- otherwise clean Si(001)-2×1 with one Ge atom occupying the closest equivalent top site that is not bonded to the site, reaction BH2* → BH* + H* (decomposition of an adsorbed fragment; the group's H moves to a surface Si atom that is three or more bonds from its site, and its B atom bonds to a surface Si atom that is two bonds from its site) at the two atoms of one dimer (Si-BH2 and Si-H), 2.36 nm² supercell: HSE06-D3(BJ)//r²SCAN+rVV10 (remark: r2SCAN+rVV10 missed its lab check on barriers; a bare dimer is flat rather than buckled in some state; a spin crossing wasn't calculated; a structure isn't fully relaxed; the surface rearranged as it relaxed) activation energy 1.97 eV, activation energy for the back reaction 2.42 eV
- H-terminated Ge(111) (one H per surface Ge atom), etch step (*Ge)3GeH + HF(g) → (*Ge)3GeF + H2(g) (HF replacing H), cell area 1.25 nm²: r²SCAN+rVV10 (remark: this method missed its lab check on barriers) reaction barrier measured from the adsorbed initial state 1.38 eV, transition-state energy relative to the separated reactants 1.21 eV, E(TS) − E(adsorbed products) 1.65 eV